Computed values

PBEsol+DMFT predicts that magnesium vanadium oxide (MgV2O5) (space group Cmcm) (-2.4% axial strain in the [001] direction) has a largest lasting moment of a d shell in the paramagnet of 1.015 μB and a largest instantaneous moment of a d shell of 1.594 μB.
hybrid DFT (HSE06) gives tungsten silicide (WSi2) (space group Pnma) (ε_biax = +0.8% in the (001) plane) a density of states within about 0.4 eV of the Fermi level of 0.067 states/eV per atom, an energy relative to the unstrained cell of 2.578 meV/atom and a mean in-plane stress, positive in tension of 3.645 GPa.
r2SCAN-L predicts that the Al-Cd compound Al5Cd (space group Pmma) has a volume of 18 Å³/atom.
DFT-PBEsol predicts that Ge3Si2C3 (space group Fmm2) has a lattice constant a of 6.708 Å, a lattice constant b of 6.797 Å, a lattice constant c of 9.415 Å, a density of 4.798 g/cm³ and a mean distance to the nearest neighbour of 1.994 Å.
rVV10 predicts that C14H24N2NiO15P4 (space group C2/c) (ε_biax = -2% in the (001) plane) has a magnetic moment of 0.0 μB/atom.
HISS predicts that C15 PuNi2 (space group Fd-3m) has a calculated band gap of 0.0 eV.
r2SCAN+SOC gives lanthanum manganese germanide (LaMnGe) (space group Pmmn) (moments aligned in the same direction) a magnetic moment of 1.1 μB/atom.
DFT (r2SCAN) predicts that sodium cadmium indium sulfide (NaCd2InS4) (space group Cm) (lattice fixed to that of AgCd2InS4) has a mean distance to the nearest neighbour of 2.480 Å and a mean distance from the Na site to its 4 nearest neighbours of 2.607 Å.
DFT (r2SCAN) gives HfZr5C3N3 (space group Cm) (ε_biax = -3.6% in the (001) plane) a density of states within about 0.4 eV of the Fermi level of 0.270 states/eV per atom, an energy relative to the unstrained cell of 54.30 meV/atom and a mean in-plane stress, positive in tension of -20.57 GPa.
WC predicts that the Ta-Ni compound Ta5Ni (space group C2/m) (remark: doubtful: it includes the strain energy of another functional's geometry) has a formation energy of 0.0 eV/atom.
DFT (r2SCAN) gives the Mg-Mn-Sn compound MgMnSn (space group P4/nmm) (ferromagnetic order) a calculated band gap of 0.0 eV.
DFT (r2SCAN) predicts that the Ta-W compound Ta11W (space group Cmmm) (+4.5% biaxial (001) strain at constant perpendicular cell length) has a mean distance to the nearest neighbour of 2.906 Å, a shortest distance from W to its first shell of neighbours of 2.875 Å and a longest distance from W to its first shell of neighbours of 2.916 Å.